Computed values

PBEsol gives Hf2ZrGeSi2N8 [C2] a mass density of 6.841 g/cm3, a ⟨d_NN⟩ of 1.815 Å, a lattice constant a of 9.371 Å, a cell parameter along the b axis of 7.425 Å, a c of 6.611 Å and an angle between the a and c axes of the conventional cell of 133.4 deg.
PBE predicts that Sr2ZrTiO6 [P4mm] has a mass density of 5.021 g/cm3, a lattice constant a of 5.686 Å and a c of 4.198 Å.
PBEsol gives TiVMo6N8 [P-3m1] a mass density of 8.509 g/cm3, a ⟨d_NN⟩ of 2.127 Å, a lattice constant a of 5.641 Å, a c of 5.569 Å, an average distance from Ti to its 6 nearest neighbors of 2.127 Å and an average distance from V to its 6 nearest neighbors of 2.109 Å.
PBEsol gives NaBaSrO6Cl [F-43m] a mass density of 5.122 g/cm3, a ⟨d_NN⟩ of 1.969 Å, a lattice constant a of 7.895 Å, an average distance from Sr to its 12 nearest neighbors of 2.806 Å and an average distance from Ba to its 12 nearest neighbors of 2.806 Å.
PBEsol predicts that Sr2TiSnO6 [Fm-3m] has a mass density of 5.776 g/cm3, a ⟨d_NN⟩ of 2.127 Å, a lattice constant a of 7.955 Å and an average distance from Sr to its 12 nearest neighbors of 2.813 Å.
PBEsol gives InAlB4N6 [Cm] a mass density of 4.706 g/cm3, a ⟨d_NN⟩ of 1.636 Å, a lattice constant a of 10.64 Å, a cell parameter along the b axis of 2.762 Å, a c of 6.668 Å and an angle between the a and c axes of the conventional cell of 104.3 deg.
PBEsol predicts that GaLuIn2O6 [R3] has a mass density of 7.856 g/cm3, a ⟨d_NN⟩ of 2.052 Å, a lattice constant a of 5.392 Å, a c of 14.37 Å, an average distance from In to its 6 nearest neighbors of 2.202 Å and an average distance from Lu to its 6 nearest neighbors of 2.199 Å.
PBEsol gives Co4Sb3AsS4 [R3] a mass density of 7.224 g/cm3, a ⟨d_NN⟩ of 2.325 Å, a lattice constant a of 8.024 Å, a c of 9.946 Å, an average distance from Sb to its 4 nearest neighbors of 2.480 Å and an average distance from As to its 4 nearest neighbors of 2.393 Å.
r2SCAN predicts that Ta2NbVO10 [Pm] (remark: doubtful) has a mass density of 6.677 g/cm3, a ⟨d_NN⟩ of 1.883 Å, a lattice constant a of 6.188 Å and an average distance from V to its 6 nearest neighbors of 1.902 Å.
r2SCAN gives ZnCd2Hg3Te6 [P1] a mass density of 6.707 g/cm3, a ⟨d_NN⟩ of 2.761 Å, a lattice constant a of 7.528 Å, a cell parameter along the b axis of 7.933 Å, a c of 7.933 Å and an average distance from Zn to its 4 nearest neighbors of 2.662 Å.
PBE predicts that Ti4N4SO [Cm] has a mass density of 2.859 g/cm3, a ⟨d_NN⟩ of 1.923 Å, a lattice constant a of 5.965 Å, a cell parameter along the b axis of 10.67 Å, a c of 5.395 Å and an angle between the a and c axes of the conventional cell of 91.07 deg.
PBE predicts that CdZn2TeSe2 [P3m1] has a mass density of 5.295 g/cm3, a ⟨d_NN⟩ of 2.565 Å, a lattice constant a of 4.273 Å, a c of 10.49 Å, an average distance from Se to its 4 nearest neighbors of 2.606 Å and an average distance from Te to its 4 nearest neighbors of 2.647 Å.
PBEsol predicts that MgHgSi2S5O [P1] has a mass density of 4.378 g/cm3, a ⟨d_NN⟩ of 2.161 Å, a lattice constant a of 5.804 Å, a cell parameter along the b axis of 5.828 Å, a c of 6.409 Å and an average distance from O to its 2 nearest neighbors of 1.791 Å.
PBEsol gives Cd4ZnSeS4 [Cm] a mass density of 4.992 g/cm3, a ⟨d_NN⟩ of 2.454 Å, a lattice constant a of 13.53 Å, a cell parameter along the b axis of 4.067 Å, a c of 10.03 Å and an angle between the a and c axes of the conventional cell of 119.4 deg.
PBE gives B2 CuPd [Pm-3m] a mass density of 10.30 g/cm3, a ⟨d_NN⟩ of 2.611 Å, an average distance from Pd to its 12 nearest neighbors of 2.746 Å and an average distance from Cu to its 12 nearest neighbors of 2.746 Å.
PBEsol predicts that half-Heusler LiGaSi has a mass density of 3.454 g/cm3.
PBE gives HfScZr2Cu4Si8 [I4mm] a mass density of 5.917 g/cm3, a ⟨d_NN⟩ of 2.548 Å, a lattice constant a of 5.249 Å, a c of 18.02 Å, an average distance from Hf to its 12 nearest neighbors of 2.858 Å and an average distance from Sc to its 12 nearest neighbors of 2.861 Å.
PBEsol predicts that Hg4Mg3Zn3S4Te6 [Pm] has a mass density of 5.762 g/cm3, a ⟨d_NN⟩ of 2.584 Å, a lattice constant a of 7.465 Å, a cell parameter along the b axis of 4.288 Å, a c of 17.89 Å and an angle between the a and c axes of the conventional cell of 98.50 deg.
PBE+D3(BJ) predicts that Ti2Cl3I2Br [Pm] has a mass density of 3.905 g/cm3, a ⟨d_NN⟩ of 2.513 Å, a lattice constant a of 6.354 Å, a cell parameter along the b axis of 5.891 Å, a c of 6.860 Å and an angle between the a and c axes of the conventional cell of 117.5 deg.
PBEsol predicts that β-SiC has a mass density of 3.215 g/cm3, a ⟨d_NN⟩ of 1.888 Å, an average distance from C to its 4 nearest neighbors of 1.888 Å and an average distance from Si to its 4 nearest neighbors of 1.888 Å. Experimentally, it has a density of 3.2 g/cm³ (cubic, 298 K).
PBE gives Na2TaNbS6 [R3] a mass density of 3.892 g/cm3, a ⟨d_NN⟩ of 2.406 Å, a lattice constant a of 6.699 Å, a c of 16.87 Å and an average distance from Na to its 6 nearest neighbors of 2.921 Å.
PBEsol predicts that YInScAlO6 [R3] has a mass density of 5.421 g/cm3, a ⟨d_NN⟩ of 1.993 Å, a lattice constant a of 5.344 Å, a c of 13.81 Å, an average distance from Y to its 6 nearest neighbors of 2.293 Å and an average distance from In to its 6 nearest neighbors of 2.207 Å.
PBEsol gives La2S2Te [Fmmm] a mass density of 5.380 g/cm3, a ⟨d_NN⟩ of 2.951 Å and an average distance from S to its 4 nearest neighbors of 2.749 Å.
PBE predicts that Mg3Al2S6 [Pnnm] has a mass density of 2.322 g/cm3, a ⟨d_NN⟩ of 2.321 Å, a lattice constant a of 6.088 Å, a cell parameter along the b axis of 6.704 Å, a c of 11.19 Å and an average distance from Al to its 3 nearest neighbors of 2.237 Å.